Within GGA-PBEsol, the (100) surface of TiSiO4 (Cmmm) (12.6 Å film) is found to have an E_vac − E_CBM of 6.43 eV.
Within GGA-PBE, the (001) InScO₃ surface (C2/m) (19.7 Å thick) is found to have an E_vac − E_CBM of 3.63 eV.
Within PBE+D3(BJ), the (112̄0) CuPt-type GaAs₀.₅Sb₀.₅ surface (8.5 Å thick) is found to have an E_vac − E_CBM of 3.97 eV.
the (100) ordered In₀.₅Ga₀.₅N surface (Pmn2₁) (8.5 Å thick) was studied in HSE06@PBE, where its E_vac − E_CBM equals 4.58 eV.
Within GGA-PBEsol, a nanosheet of WSTe (remark: doubtful) is found to have an E_vac − E_CBM of 4.55 eV.
A nanosheet of BiSb₅Te₉ (Cm) (2 ML) was studied in DFT-LDA, where its E_vac − E_CBM equals 4.65 eV.
the (112̄0) hexagonal GaP surface (5.7 Å thick) was studied in GGA-PBEsol, where its E_vac − E_CBM equals 4.65 eV. Experimentally, GaP (zincblende, F-43m) has an electron affinity of 3.8 eV (298 K).
the (001) LiInO₂ surface (I4₁/amd) (9.3 Å thick) was studied in HSE06@PBE, where its E_vac − E_CBM equals 3.91 eV.